Simulation summary

## OH-terminated m-ZrO2(-111) (4.5 bridging OH nm⁻²), Sn atom (bonded to 4 N, and to O of the surface) of intact adsorbed Sn(NMe2)4, areal coverage of 0.75 per square nanometer
r2SCAN+rVV10 results
remark: a bond of the surface opens
d_min(Sn–N): 2.06 Å
longest Sn–N bond: 2.16 Å
distance from adsorbate Sn to the bonded surface O atom: 2.27 Å
height relative to the topmost heavy atom of the surface before adsorption: 1.8 Å